DFT results

With rev-vdW-DF2, we obtain for the dissociation of adsorbed CH2C(O)CHC(O)O into adsorbed CH2C(O)CHCO and O on Rh(100) a C-O distance in the transition state (breaking bond) of 2.13 Å, a magnitude of the transition state's imaginary frequency (rigid slab) of 296 cm-1, a net Bader charge on the adsorbate in the transition state of -1.30 e and a zero-point correction to the forward barrier of -0.07 eV.
With rev-vdW-DF2, we obtain for the reaction CH2C(C)O* → CH2CC* + O* on Al/Cu-terminated η2-CuAl(001) (axes b < c < a) (remark: the surface itself rearranges) a C-O distance in the transition state (breaking bond) of 1.86 Å, a magnitude of the transition state's imaginary frequency (rigid slab) of 380 cm-1, a net Bader charge on the adsorbate in the transition state of -2.93 e and a zero-point correction to the forward barrier of -0.08 eV.
With rev-vdW-DF2, we obtain for the dissociation of adsorbed CH3O into adsorbed CH3 and O on Ir(100) a C-O distance in the transition state (breaking bond) of 1.88 Å, a magnitude of the transition state's imaginary frequency (rigid slab) of 631 cm-1, a net Bader charge on the adsorbate in the transition state of -0.46 e and a zero-point correction to the forward barrier of -0.10 eV.
Calculations on HCHO(ad) → CH2(ad) + O(ad) on Cp/Mo(110) (Cp precoverage 2.3 × 10¹⁴ cm⁻²) (cell cross-section 1.75 nm^2) with rev-vdW-DF2 yield a C-O distance in the transition state (breaking bond) of 1.89 Å, a magnitude of the transition state's imaginary frequency (rigid slab) of 509 cm-1, a net Bader charge on the adsorbate in the transition state of -1.31 e and a zero-point correction to the forward barrier of -0.06 eV.